Computed values

We ran r2SCAN+rVV10 on the short-circuited V/PbZr0.5Ti0.5O3/V heterostructure (tetragonal P4mm film, all layers (001)-oriented) (17 cation planes thick, ending in (Zr,Ti)O2, ordered alloy, bcc V strained to fit the film, abrupt single-domain model, at the interface that the polarization points away from) (remark: not checked against measurements; the electrode is strained by up to 5.3%) and found that its areal density of contacts from the film's Zr to the electrode's V is 15.7 per nm², its shortest length of contacts from the film's Zr to the electrode's V is 3.10 Å and its mean length of contacts from the film's Zr to the electrode's V is 3.23 Å.